First-principles data

crystal & symmetry & method & remark & formation energy from the elements [eV per atom] \\
\hline
NaYF2I2 & R3m, no. 160 & r²SCAN+rVV10+SOC & doubtful: it includes the strain energy of another functional's geometry & -2.7 \\
Al2AsSb & P3m1, no. 156 & PBE+D3(BJ) & - & -0.2 \\